{"formula": "Y-adjacent fourfold vacancy in the HfO₂ lattice at a Δμ(O) of −4.5 eV", "xc": "r2SCAN (Freysoldt)", "trap depth Et for the first electron [eV]": 2.03, "correlation energy (U) [eV]": 0.662}
{"formula": "4-fold vacancy next to two Ti atoms in ZrO₂ (Δμ(O) = −2.45 eV)", "xc": "HSE06", "trap depth Et for the first electron [eV]": 1.95, "lattice relaxation energy for the first electron [eV]": 1.18}